{"compound": "c-Si (Fd-3m) at a substitutional Mn doping level of 7.7×10²⁰ cm⁻³ (atomic fraction 1.56%)", "system": "neutral dopants in a periodic supercell, lattice constants fixed at the undoped r2SCAN values, -43m site symmetry, without SOC", "method": "LAK on r²SCAN geometries", "remark": "not checked against measurements; one dopant per cell can't show mixed charge states", "host-band free-carrier density normalised to the dopant density": 0.00}
{"compound": "sulfur-doped 2H-MoTe2 (P63/mmc) at a doping level of 5.4×10²⁰ atoms/cm³ (2.08% Te-site substitution)", "system": "layered bulk, neutral dopants in a periodic supercell, undoped r2SCAN+rVV10 lattice parameters, without SOC", "method": "r²SCAN on r²SCAN+rVV10 geometries", "remark": "not checked against measurements", "host-band free-carrier density normalised to the dopant density": 0.00}
{"compound": "oxygen-doped 2H-WSe2 (P63/mmc) at a doping level of 3.2×10²⁰ atoms/cm³ (1% Se-site substitution)", "system": "layered bulk, neutral dopants in a periodic supercell, undoped r2SCAN+rVV10 lattice parameters, without SOC", "method": "r²SCAN on r²SCAN+rVV10 geometries", "remark": "not checked against measurements", "host-band free-carrier density normalised to the dopant density": 0.00}
{"compound": "Sc-doped InGaZnO4 (R3m, 6.25% of Ga sites, 7.7×10²⁰ cm⁻³)", "system": "Ga and Zn on separate crystal planes, periodically arranged neutral dopants, cell fixed to the undoped r2SCAN one, spin-orbit interaction omitted", "method": "TASK on r²SCAN geometries", "remark": "not checked against measurements", "host-band free-carrier density normalised to the dopant density": 0.00}
{"compound": "sulfur-doped 4H-SiC (P6_3mc) with [S_Si] = 7.6×10²⁰ cm⁻³ (1.56% of that sublattice)", "system": "supercell with periodic neutral dopants, hexagonal site, 4 nearest-neighbour C, lattice vectors of the undoped host (r2SCAN), site symmetry m, scalar-relativistic (no SOC)", "method": "HSE06 on r²SCAN geometries", "remark": "not checked against measurements; another form is close in energy, and other methods may prefer it; one dopant per cell can't show mixed charge states", "host-band free-carrier density normalised to the dopant density": 0.00}
{"compound": "InAs (space group F-43m) doped with 2.8×10²⁰ cm⁻³ Al occupying 1.56% of the In sublattice", "system": "neutral dopants in a periodic supercell, lattice constants fixed at the undoped r2SCAN+rVV10 values, without SOC", "method": "TASK on r²SCAN geometries", "remark": "not checked against measurements", "host-band free-carrier density normalised to the dopant density": 0.00}
{"compound": "3C polytype of SiC (F-43m) with manganese substituting for 3.12% of the carbon at a dopant density of 1.5×10²¹ cm⁻³", "system": "neutral dopants in periodic images, cell of undoped host at r2SCAN, C_s, no SOC", "method": "r2SCAN", "remark": "not checked against measurements; another form is close in energy, and other methods may prefer it; one dopant per cell can't show mixed charge states", "host-band free-carrier density normalised to the dopant density": 0.00}
{"compound": "Ge-doped Zn2SnO4 (P4122), 12.5% Ge_Zn, 3.1×10²¹ cm⁻³", "system": "neutral dopant in a periodic supercell, site coordinated by 4 O, undoped r2SCAN lattice parameters, site symmetry 2, without SOC", "method": "LAK on r²SCAN geometries", "remark": "not checked against measurements; another form is close in energy, and other methods may prefer it; one dopant per cell can't show mixed charge states", "host-band free-carrier density normalised to the dopant density": 0.00}